PBE+U predicts that Na₂MgV₂O₇ (P4̄2₁m) has a magnetization M of 0.00 Bohr magnetons per atom.
DFT (PBEsol) predicts that ZrMn₆Al₃As₃ (P6̄m2) (+4.5% (0001) biaxial strain) has a magnetization M of 0.93 Bohr magnetons per atom.
DFT (PBEsol) gives Eu₂ZrTiO₆ (P4/mmm) a magnetization M of 1.38 Bohr magnetons per atom.
DFT (PBEsol) predicts that Fe₂Co₂Ni (R3m) has a magnetization M of 1.75 Bohr magnetons per atom.
DFT (PBEsol) gives Suzuki phase Na₆MnCl₈ (+3% axial strain in the [110] direction) a magnetization M of 0.33 Bohr magnetons per atom.
PBE+U gives ZnFeAlO₄ (Imma) a magnetization M of 0.00 Bohr magnetons per atom.
DFT (PBEsol) predicts that NiAg (Cmmm) has a magnetization M of 0.10 Bohr magnetons per atom.
DFT (PBEsol) gives Co₃PdB₂ (Fmm2) (+1.5% axial strain in the [001] direction) a magnetization M of 0.46 Bohr magnetons per atom.
hybrid DFT (HSE06) gives Sr2RuNbO6 (I4/m) (+0.75% biaxial strain in the (001) plane) a magnetization M of 0.10 Bohr magnetons per atom.
SCAN gives Ba₂RuSnO₆ (Fm3̄m) (under an applied pressure of 6 GPa) (remark: doubtful: the run may have ended in a false, metastable or unconverged electronic or spin state) a magnetization M of 0.00 Bohr magnetons per atom.
DFT (LDA) predicts that K₆IrCrF₁₂ (R3̄m) (under an applied pressure of 8 GPa) has a magnetization M of 0.15 Bohr magnetons per atom.
hybrid DFT (HSE06) gives CuZn₃O₄ (C2/m) (-1.5% (001) biaxial strain) a magnetization M of 0.12 Bohr magnetons per atom.
DFT (r2SCAN) predicts that RuNi₂Al (Fm3̄m) has a magnetization M of 0.54 Bohr magnetons per atom.
PBE+U gives grattarolaite (Fe₃PO₇) a magnetization M of 0.00 Bohr magnetons per atom.
HSEsol predicts that Li₂VSe₂ (P4̄m2) has a magnetization M of 0.60 Bohr magnetons per atom.
DFT (PBE) gives V2STe2 (P3m1) (-3.6% biaxial strain in the (0001) plane, other dimensions held) a magnetization M of 0.00 Bohr magnetons per atom.
DFT (r2SCAN) predicts that Li3Co4SnO8 (C2/m) has a magnetization M of 0.31 Bohr magnetons per atom.
vdW-DF-C09 predicts that FeNbO₄ (I4̄m2) (remark: not the ground state) has a magnetization M of 0.77 Bohr magnetons per atom.
LDA (VWN) predicts that a nanosheet of MoZrTaS₆ has a magnetization M of 0.00 Bohr magnetons per atom.
PBE+U predicts that NaKNiF₄ (I4mm) has a magnetization M of 0.29 Bohr magnetons per atom.
hybrid DFT (HSE06) predicts that CuCr₂S₂Te₂ (Cm) (-2.25% (100) biaxial strain) has a magnetization M of 0.80 Bohr magnetons per atom.
DFT (PBEsol) predicts that Co3Cu3Sn2 (Amm2) has a magnetization M of 0.22 Bohr magnetons per atom.
MS2 gives Cu2Ga2HfSnO8 (Imm2) a magnetization M of 0.04 Bohr magnetons per atom.
DFT (r2SCAN) predicts that GdInN₂ (R3̄m) (+2% (0001) biaxial strain) has a magnetization M of 1.75 Bohr magnetons per atom.
PBE+U predicts that Li₂FeCrF₇ (Imm2) has a magnetization M of 0.09 Bohr magnetons per atom.
PBEsol+D3(BJ) gives Ba2CuS3 (P-6) a magnetization M of 0.12 Bohr magnetons per atom.
DFT (PBE) predicts that MoVTi₂Se₈ (P2/m) (using the MoVSn₂Se₈ cell parameters) has a magnetization M of 0.25 Bohr magnetons per atom.
mBJ predicts that NiWO4 (P2/c) (-3.6% uniaxial strain along [001]) has a magnetization M of 0.33 Bohr magnetons per atom.
DFT (PBEsol) predicts that HfMoTi₂O₈ (C222) has a magnetization M of 0.16 Bohr magnetons per atom.
optB88-vdW gives Mg₂LaNi₉ (R3̄m) (remark: doubtful) a magnetization M of 0.14 Bohr magnetons per atom.
DFT (LDA) predicts that HfFeGe (P6̄2m) has a magnetization M of 0.20 Bohr magnetons per atom.
LDA (VWN) gives CrGa₄ (Immm) (remark: not the ground state) a magnetization M of 0.36 Bohr magnetons per atom.